Computed values

According to PBEsol+DMFT, Hf2CoPd9 [No. 123] has a largest lasting magnetic moment of any d shell in the paramagnetic regime of 1.879 Bohr magnetons and a largest equal-time local magnetic moment of any d shell of 1.983 Bohr magnetons.
According to PBEsol+DMFT, FeCo2Pd [No. 123] (in the FeCo2Ni lattice) has a largest lasting magnetic moment of any d shell in the paramagnetic regime of 1.973 Bohr magnetons and a largest equal-time local magnetic moment of any d shell of 2.441 Bohr magnetons.
At the PBEsol+DMFT level, Mn5Fe2Ni7 [No. 123] shows a largest lasting magnetic moment of any d shell in the paramagnetic regime of 3.556 Bohr magnetons and a largest equal-time local magnetic moment of any d shell of 3.705 Bohr magnetons.
At the PBEsol+DMFT level, MgTi2O4 [Fd-3m] (+1.2% uniaxial strain along [111]) shows a largest lasting magnetic moment of any d shell in the paramagnetic regime of 0.533 Bohr magnetons, a largest equal-time local magnetic moment of any d shell of 1.391 Bohr magnetons and a quasiparticle mass enhancement of 1.769.
According to PBEsol+DMFT, HfTaCr2C4 [No. 166] has a largest lasting magnetic moment of any d shell in the paramagnetic regime of 0.999 Bohr magnetons, a largest equal-time local magnetic moment of any d shell of 2.120 Bohr magnetons and a quasiparticle mass enhancement of 2.130.
At the PBEsol+DMFT level, FeIn2S4 [No. 82] shows a largest lasting magnetic moment of any d shell in the paramagnetic regime of 3.706 Bohr magnetons and a largest equal-time local magnetic moment of any d shell of 3.756 Bohr magnetons.
At the PBEsol+DMFT level, Co2AuSn [No. 123] shows a largest lasting magnetic moment of any d shell in the paramagnetic regime of 0.559 Bohr magnetons, a largest equal-time local magnetic moment of any d shell of 1.480 Bohr magnetons and a quasiparticle mass enhancement of 2.020.
At the PBEsol+DMFT level, NbB3 [No. 166] shows a largest lasting magnetic moment of any d shell in the paramagnetic regime of 0.000 Bohr magnetons, a largest equal-time local magnetic moment of any d shell of 1.680 Bohr magnetons and a quasiparticle mass enhancement of 1.059.
At the PBEsol+DMFT level, TiC [No. 194] (pressure: 4 GPa) shows a largest lasting magnetic moment of any d shell in the paramagnetic regime of 0.058 Bohr magnetons, a largest equal-time local magnetic moment of any d shell of 1.467 Bohr magnetons and a quasiparticle mass enhancement of 1.055.
According to PBEsol+DMFT, ErNiAs [No. 216] has a largest lasting magnetic moment of any d shell in the paramagnetic regime of 0.000 Bohr magnetons and a largest equal-time local magnetic moment of any d shell of 0.958 Bohr magnetons.
At the PBEsol+DMFT level, Hf2Nb2C3 [No. 12] shows a largest lasting magnetic moment of any d shell in the paramagnetic regime of 0.030 Bohr magnetons, a largest equal-time local magnetic moment of any d shell of 1.670 Bohr magnetons and a quasiparticle mass enhancement of 1.052.
According to PBEsol+DMFT, NbAu2 [No. 191] has a largest lasting magnetic moment of any d shell in the paramagnetic regime of 0.082 Bohr magnetons, a largest equal-time local magnetic moment of any d shell of 1.772 Bohr magnetons and a quasiparticle mass enhancement of 1.116.
According to PBEsol+DMFT, ReTiS4 [No. 160] has a largest lasting magnetic moment of any d shell in the paramagnetic regime of 0.169 Bohr magnetons, a largest equal-time local magnetic moment of any d shell of 1.491 Bohr magnetons and a quasiparticle mass enhancement of 1.076.
According to PBEsol+DMFT, Ti2Mn2Pd2AlGe [No. 115] has a largest lasting magnetic moment of any d shell in the paramagnetic regime of 0.608 Bohr magnetons, a largest equal-time local magnetic moment of any d shell of 1.965 Bohr magnetons and a quasiparticle mass enhancement of 1.525.
According to PBEsol+DMFT, Sc3CrN4 [P2/c] has a largest lasting magnetic moment of any d shell in the paramagnetic regime of 2.836 Bohr magnetons and a largest equal-time local magnetic moment of any d shell of 3.077 Bohr magnetons.
According to PBEsol+DMFT, Hf2FeSi [No. 59] has a largest lasting magnetic moment of any d shell in the paramagnetic regime of 0.426 Bohr magnetons, a largest equal-time local magnetic moment of any d shell of 1.815 Bohr magnetons and a quasiparticle mass enhancement of 1.329.
At the PBEsol+DMFT level, Cr8Co [No. 139] (-2.4% [100] uniaxial strain) shows a largest lasting magnetic moment of any d shell in the paramagnetic regime of 0.746 Bohr magnetons, a largest equal-time local magnetic moment of any d shell of 1.955 Bohr magnetons and a quasiparticle mass enhancement of 1.580.
At the PBEsol+DMFT level, CoCu [No. 164] shows a largest lasting magnetic moment of any d shell in the paramagnetic regime of 0.755 Bohr magnetons, a largest equal-time local magnetic moment of any d shell of 1.603 Bohr magnetons and a quasiparticle mass enhancement of 2.080.
According to PBEsol+DMFT, CrAg5 [No. 65] has a largest lasting magnetic moment of any d shell in the paramagnetic regime of 4.561 Bohr magnetons and a largest equal-time local magnetic moment of any d shell of 4.612 Bohr magnetons.
At the PBEsol+DMFT level, FeCo2Ni2 [No. 160] (-1.5% equibiaxial strain in (0001)) shows a largest lasting magnetic moment of any d shell in the paramagnetic regime of 1.395 Bohr magnetons, a largest equal-time local magnetic moment of any d shell of 2.206 Bohr magnetons and a quasiparticle mass enhancement of 2.283.
According to PBEsol+DMFT, SrMnCdP [P4/nmm] has a largest lasting magnetic moment of any d shell in the paramagnetic regime of 3.545 Bohr magnetons and a largest equal-time local magnetic moment of any d shell of 3.696 Bohr magnetons.
At the PBEsol+DMFT level, MgAgAs-type ErNiSb ((110) in-plane biaxial strain of +2%, no out-of-plane cell relaxation) shows a largest lasting magnetic moment of any d shell in the paramagnetic regime of 0.018 Bohr magnetons and a largest equal-time local magnetic moment of any d shell of 0.953 Bohr magnetons.
At the PBEsol+DMFT level, ScFe2Ga4 [I4/mmm] (at 2 GPa) shows a largest lasting magnetic moment of any d shell in the paramagnetic regime of 1.246 Bohr magnetons, a largest equal-time local magnetic moment of any d shell of 2.059 Bohr magnetons and a quasiparticle mass enhancement of 3.011.
According to PBEsol+DMFT, SnTiH6 [Fm-3m] has a largest lasting magnetic moment of any d shell in the paramagnetic regime of 2.076 Bohr magnetons and a largest equal-time local magnetic moment of any d shell of 2.277 Bohr magnetons.